Computed values

- C1 Ti1 [Fm-3m], glide on (110) with slip vector 1/2[1-10]: r²SCAN (remark: not checked against measurements) unstable stacking energy, atoms relaxed only perpendicular to the fault plane 2409 mJ/m², u_max/u_slip on the γ-line, with relaxation only perpendicular to the slip plane 0.5, peak restoring shear stress from the GSFE curve, normal-only relaxation 26.64 GPa
- bare TiN(100), reaction Ta(NMe2)5 → C10H29N5Ta* + H* (by C-H scission, with the H going to the surface's N; Ta(NMe2)5 = pentakis(dimethylamido)tantalum), 1.16 nm² cell: r2SCAN+rVV10 (remark: this method missed its lab check on barriers; crowded by its periodic images) activation energy Ea referenced to the adsorbed state 1.06 eV, ETS − E(separated reactants) -0.93 eV
- wurtzite Al0.67Sc0.33N with 16.7% Y on the cation sublattice, (0001) film at +1% biaxial strain, one quasi-random Al24Sc16Y8N48 cell, single domain: r2SCAN+rVV10 (remark: this method missed its lab check) clamped-film piezoelectric coefficient d33,f along the film normal 20.75 pm/V
- amorphous Al2O3 with 7.2 OH/nm², reaction AcOH → OAc* + H* (by O-H scission; AcOH = acetic acid), 1.11 nm² cell, gas at 10 Pa: transition-state theory on ωB97M-V//r2SCAN+rVV10 (remark: r2SCAN+rVV10 missed its lab check on sticking probabilities; includes a surface proton's move; one patch of a glass that a learned potential made; the slab has a lower form) log10(k/s⁻¹) from the adsorbed state at 250 °C 10.6
- O guest atom in an interstitial hole of the asymmetric 77° (9 -5 -4 -3)/(-3 8 -5 -7) grain boundary of A3 (hcp) Ru, site ranked 35 of 116 from the most stable by a learned potential, 1.09 solute atoms per nm²: PBEsol + Landauer transport (remark: the same calculation in r2SCAN missed its lab check on pure metals' clean boundaries; the solute changed the boundary's structure; it moved off that site as it relaxed) ΔRA relative to the clean boundary 0.078 fΩ m², areal resistance 0.784 fΩ m², R̄ (incident from (9 -5 -4 -3) grain) 53.7 %, R̄ (incident from (-3 8 -5 -7) grain) 57.1 %, Landauer–Büttiker conductance per unit area 0.7066 ×10¹⁵ S/m²
- rutile SnO2 [P42/mnm], Mn on Sn's site, in its lowest form at each charge: r²SCAN (remark: one charge would lose its carrier to a band; not checked against measurements) (0/-) CTL above the VBM 2.14 eV, pressure dependence of the (0/-1) level above EV, d(ET − EV)/dP 40 meV/GPa, d(EC − ET)/dp, 0/-1 level 13 meV/GPa
- amorphous InGaZnO4 (cooled at 3 K/ps), O atom (bonded to 1 In and 3 Zn; 2.66 Å from the defect) at interstitial H (charge -1; as H on metal; nearest metals Zn at 1.6 Å, Zn at 1.8 Å, Ga at 2.8 Å, Ga at 3.0 Å and In at 3.1 Å): r²SCAN (remark: such values missed their lab check; a learned potential made the glass; usually not the lowest form at this charge) ¹⁷O NMR quadrupolar coupling parameter C_Q -2.95 MHz, EFG tensor asymmetry 0.63
- gaseous MnOBr⁻, sextet, anion of: bromooxomanganese: ωB97X-D3(BJ) Hirshfeld charge of the manganese atom 0.14 e, Hirshfeld charge of the oxygen atom -0.67 e, Hirshfeld charge of the bromine atom -0.47 e, Hirshfeld spin on Mn 4.65, Hirshfeld spin on O 0.25, Hirshfeld spin on Br 0.10